DFT results

With r²SCAN, we obtain for F located at the Σ7 (0001) twist grain boundary of hcp Ru (substitutional at the most compressed Ru site, one solute per 1.33 nm²) (remark: this method missed its lab check) a segregation energy ΔE_seg from a bulk Ru substitutional site (negative if bound) of -0.31 eV. Calculations on Ni segregated to the coincidence interface between Ru(0001) and N-terminated TaN(0001) in the WC structure (areal solute density 1/1.01 nm⁻², commensurate 16:13 surface cells, θ = 13.9°, ε(TaN) = 2.2%, 2.2%) with GGA-PBEsol (remark: not checked against measurements; an idealized interface, with no sites tried inside the TaN) yield an impurity segregation energy from substitutional solution in bulk ruthenium, energetically most favourable site (negative if bound) of -0.55 eV. Calculations on S at the Ru(0001)/N-terminated wurtzite AlN(000-1) coincidence interface (areal solute density 1/0.76 nm⁻², commensurate 4:3 surface cells, θ = 30°, ε(AlN) = 0.5%, 0.5%) with GGA-PBEsol (remark: not checked against measurements; an idealized interface, with no sites tried inside the AlN) yield an impurity segregation energy from substitutional solution in bulk ruthenium, energetically most favourable site (negative if bound) of -2.25 eV. With RPBE, we obtain for gallium at the coincidence-lattice interface between Ru(0001) and the O-terminated (0001) face of α-quartz SiO2 (areal solute density 1/0.82 nm⁻², commensurate 13:4 surface cells, θ = 13.9°, ε(SiO2) = -0.9%, -0.9%) (remark: not checked against measurements; an idealized interface, with no sites tried inside the SiO2) an impurity segregation energy from substitutional solution in bulk ruthenium, energetically most favourable site (negative if bound) of -0.70 eV.